Computed values

LiAgPu2Se4 (P2/m); r2SCAN; field gradient Vzz (Li): 0.021 ×10²¹ V/m²; field gradient's asymmetry (Li): 0.29; quadrupole coupling size (Li): 0.021 MHz; highest NQR line (Li): 0.011 MHz; field gradient Vzz (Ag): 0.95 ×10²¹ V/m²; field gradient's asymmetry (Ag): 0.24
monoclinic manganese rhodium titanium selenide (MnRhTiSe4) (Cm, monoclinic); r2SCAN; field gradient Vzz (Mn): -1.79 ×10²¹ V/m²; field gradient's asymmetry (Mn): 0.05; quadrupole coupling size (Mn): 14.3 MHz; highest NQR line (Mn): 4.29 MHz; field gradient Vzz (Rh): 0.97 ×10²¹ V/m²; field gradient's asymmetry (Rh): 0.38
K3Rh(C2O4)2Cl2·4H2O (C2/m); r2SCAN; field gradient Vzz (Rh): -5.39 ×10²¹ V/m²; field gradient's asymmetry (Rh): 0.03; field gradient Vzz (C): 3.48 ×10²¹ V/m²; field gradient's asymmetry (C): 0.55; field gradient Vzz (Cl): 16.5 ×10²¹ V/m²; field gradient's asymmetry (Cl): 0.11
Ca3Y (R-3m); r2SCAN; field gradient Vzz (Y): 3.03 ×10²¹ V/m²; field gradient's asymmetry (Y): 0.00
La6RhIr2Pd (R3); r2SCAN; field gradient Vzz (Rh): -4.91 ×10²¹ V/m²; field gradient's asymmetry (Rh): 0.00; field gradient Vzz (Pd): -5.95 ×10²¹ V/m²; field gradient's asymmetry (Pd): 0.00; quadrupole coupling size (Pd): 95.0 MHz; highest NQR line (Pd): 28.5 MHz
Ba2MnZrTe5 (Cmc21); r²SCAN+rVV10; field gradient Vzz (Mn): 3.29 ×10²¹ V/m²; field gradient's asymmetry (Mn): 0.52; quadrupole coupling size (Mn): 26.3 MHz; highest NQR line (Mn): 7.52 MHz; field gradient Vzz (Zr): -6.79 ×10²¹ V/m²; field gradient's asymmetry (Zr): 0.13
trigonal thallium yttrium tin bromide (TlYSnBr6) (P-31c, trigonal); r²SCAN+rVV10; field gradient Vzz (Br): -12.2 ×10²¹ V/m²; field gradient's asymmetry (Br): 0.42; quadrupole coupling size (Br): 90.8 MHz; highest NQR line (Br): 46.7 MHz
orthorhombic lithium scandium chloride (Li5ScCl8) (Cmmm, orthorhombic); r2SCAN; field gradient Vzz (Sc): 0.65 ×10²¹ V/m²; field gradient's asymmetry (Sc): 0.70; quadrupole coupling size (Sc): 3.47 MHz; highest NQR line (Sc): 0.705 MHz
monoclinic V-W-Mo compound VW2Mo2 (C2/m, monoclinic); r2SCAN; field gradient Vzz (V): -1.07 ×10²¹ V/m²; field gradient's asymmetry (V): 0.03; quadrupole coupling size (V): 1.34 MHz; highest NQR line (V): 0.288 MHz; field gradient Vzz (W): -2.83 ×10²¹ V/m²; field gradient's asymmetry (W): 0.83
monoclinic potassium zirconium tin telluride (K2ZrSnTe4) (P2/m, monoclinic); r²SCAN+rVV10; field gradient Vzz (Zr): -6.01 ×10²¹ V/m²; field gradient's asymmetry (Zr): 0.04; quadrupole coupling size (Zr): 25.6 MHz; highest NQR line (Zr): 7.67 MHz; field gradient Vzz (Sn): 1.94 ×10²¹ V/m²; field gradient's asymmetry (Sn): 0.19
orthorhombic Mg-Hf-Zr compound Mg2Hf4Zr (Cmmm, orthorhombic); r2SCAN; field gradient Vzz (Mg): -0.81 ×10²¹ V/m²; field gradient's asymmetry (Mg): 0.98; quadrupole coupling size (Mg): 3.90 MHz; highest NQR line (Mg): 1.04 MHz; field gradient Vzz (Zr): -3.44 ×10²¹ V/m²; field gradient's asymmetry (Zr): 0.15
tetragonal Sc-Mg-Zn compound ScMg4Zn5 (P4/mmm, tetragonal); r2SCAN; field gradient Vzz (Sc): 0.77 ×10²¹ V/m²; field gradient's asymmetry (Sc): 0.00; quadrupole coupling size (Sc): 4.10 MHz; highest NQR line (Sc): 0.879 MHz
monoclinic sodium uranium molybdenum oxide (Na2UMoO6) (P21/c, monoclinic); r²SCAN+U; field gradient Vzz (Na): -0.65 ×10²¹ V/m²; field gradient's asymmetry (Na): 0.41; quadrupole coupling size (Na): 1.62 MHz; highest NQR line (Na): 0.833 MHz; field gradient Vzz (Mo): -6.52 ×10²¹ V/m²; field gradient's asymmetry (Mo): 0.17
KZnAuSe2 (Cmme); r²SCAN+rVV10; field gradient Vzz (K): 0.75 ×10²¹ V/m²; field gradient's asymmetry (K): 0.48; quadrupole coupling size (K): 1.09 MHz; highest NQR line (K): 0.566 MHz; field gradient Vzz (Zn): 1.80 ×10²¹ V/m²; field gradient's asymmetry (Zn): 0.52
Fe2IrPd2Pt2 (C2/m); r2SCAN; field gradient Vzz (Fe): 0.57 ×10²¹ V/m²; field gradient's asymmetry (Fe): 0.59; field gradient Vzz (Pd): 2.93 ×10²¹ V/m²; field gradient's asymmetry (Pd): 0.95; quadrupole coupling size (Pd): 46.7 MHz; highest NQR line (Pd): 12.5 MHz
triclinic lanthanum ruthenium silver nitride (La8RuAg2N) (P-1, triclinic); r2SCAN; field gradient Vzz (N): 1.82 ×10²¹ V/m²; field gradient's asymmetry (N): 0.83; quadrupole coupling size (N): 0.897 MHz; highest NQR line (N): 0.860 MHz
monoclinic Sc-Co-Ga compound Sc3Co4Ga2 (C2/m, monoclinic); r2SCAN; field gradient Vzz (Ga): 10.6 ×10²¹ V/m²; field gradient's asymmetry (Ga): 0.24; quadrupole coupling size (Ga): 44.0 MHz; highest NQR line (Ga): 22.2 MHz
monoclinic strontium cerium iodide (SrCeI4) (C2/c, monoclinic); r²SCAN+U; field gradient Vzz (Sr): -1.99 ×10²¹ V/m²; field gradient's asymmetry (Sr): 0.60; quadrupole coupling size (Sr): 14.7 MHz; highest NQR line (Sr): 2.37 MHz
monoclinic Mg-Ag-Ga compound Mg4Ag5Ga2 (P2/m, monoclinic); r2SCAN; field gradient Vzz (Ga): 6.79 ×10²¹ V/m²; field gradient's asymmetry (Ga): 0.15; quadrupole coupling size (Ga): 28.1 MHz; highest NQR line (Ga): 14.1 MHz
tetragonal Sc-Ru-Pt compound Sc2RuPt (P4/mmm, tetragonal); r2SCAN; field gradient Vzz (Sc): 1.08 ×10²¹ V/m²; field gradient's asymmetry (Sc): 0.54; quadrupole coupling size (Sc): 5.75 MHz; highest NQR line (Sc): 1.19 MHz; field gradient Vzz (Ru): -3.91 ×10²¹ V/m²; field gradient's asymmetry (Ru): 0.00
monoclinic sodium indium gallium bromide (Na2In3GaBr6) (C2/m, monoclinic); r²SCAN+rVV10; field gradient Vzz (Na): -0.22 ×10²¹ V/m²; field gradient's asymmetry (Na): 0.54; quadrupole coupling size (Na): 0.560 MHz; highest NQR line (Na): 0.293 MHz; field gradient Vzz (Ga): 1.74 ×10²¹ V/m²; field gradient's asymmetry (Ga): 0.04
tetragonal Zr-Au compound ZrAu4 (I4/m, tetragonal); r2SCAN; field gradient Vzz (Zr): -2.97 ×10²¹ V/m²; field gradient's asymmetry (Zr): 0.00; quadrupole coupling size (Zr): 12.6 MHz; highest NQR line (Zr): 3.79 MHz
rhombohedral yttrium iridium oxide (Y6IrO12) (R-3, rhombohedral); r2SCAN; field gradient Vzz (Y): -13.1 ×10²¹ V/m²; field gradient's asymmetry (Y): 0.36
tetragonal Fe-Ni-Cu compound FeNi6Cu (P4/mmm, tetragonal); r2SCAN; field gradient Vzz (Fe): -0.39 ×10²¹ V/m²; field gradient's asymmetry (Fe): 0.00; field gradient Vzz (Cu): 0.29 ×10²¹ V/m²; field gradient's asymmetry (Cu): 0.00; quadrupole coupling size (Cu): 1.54 MHz; highest NQR line (Cu): 0.769 MHz
Sc4V2Ge3C3 (C2/c); r2SCAN; field gradient Vzz (V): 3.51 ×10²¹ V/m²; field gradient's asymmetry (V): 0.65; quadrupole coupling size (V): 4.42 MHz; highest NQR line (V): 0.905 MHz
monoclinic BaCu2O10PtSr2Y2 (Cm, monoclinic); r²SCAN+U; field gradient Vzz (Ba): 11.6 ×10²¹ V/m²; field gradient's asymmetry (Ba): 0.16; quadrupole coupling size (Ba): 66.5 MHz; highest NQR line (Ba): 33.4 MHz
triclinic C15H14N2OS2 (P-1, triclinic); r²SCAN+rVV10; field gradient Vzz (O): -15.2 ×10²¹ V/m²; field gradient's asymmetry (O): 0.13; quadrupole coupling size (O): 9.38 MHz; highest NQR line (O): 2.81 MHz
orthorhombic La-Mg-Au-Sn compound La3Mg2Au3Sn (Amm2, orthorhombic); r2SCAN; field gradient Vzz (Mg): -0.41 ×10²¹ V/m²; field gradient's asymmetry (Mg): 0.58; quadrupole coupling size (Mg): 1.98 MHz; highest NQR line (Mg): 0.563 MHz; field gradient Vzz (Sn): 12.7 ×10²¹ V/m²; field gradient's asymmetry (Sn): 0.21
monoclinic lead palladium bromide (PbPdBr5) (C2/c, monoclinic); r²SCAN+rVV10; field gradient Vzz (Pb): 19.6 ×10²¹ V/m²; field gradient's asymmetry (Pb): 0.52
CaZn13 (Fm-3c); r2SCAN; field gradient Vzz (Ca): 0.00 ×10²¹ V/m²
monoclinic Ba-Pt-Ag-In compound Ba8PtAg2In (P2/m, monoclinic); r2SCAN; field gradient Vzz (Ag): 0.81 ×10²¹ V/m²; field gradient's asymmetry (Ag): 0.71; field gradient Vzz (In): 9.46 ×10²¹ V/m²; field gradient's asymmetry (In): 0.72; quadrupole coupling size (In): 177 MHz; highest NQR line (In): 28.1 MHz
trigonal thallium indium thorium chloride (TlInThCl6) (P-31c, trigonal); r²SCAN+rVV10; field gradient Vzz (Tl): 6.13 ×10²¹ V/m²; field gradient's asymmetry (Tl): 0.00; field gradient Vzz (In): 2.03 ×10²¹ V/m²; field gradient's asymmetry (In): 0.00; quadrupole coupling size (In): 37.9 MHz; highest NQR line (In): 6.31 MHz